DFT results

1. NiPd14Te (space group Amm2): r2SCAN site-projected magnetic moment of Ni 1.00 μB